Compound & Space group & Method & γ_surf [J m-2] \\
\hline
orthorhombic Sr₂Pd₂Pt(011) surface & Immm, orthorhombic & r2SCAN & 0.87 \\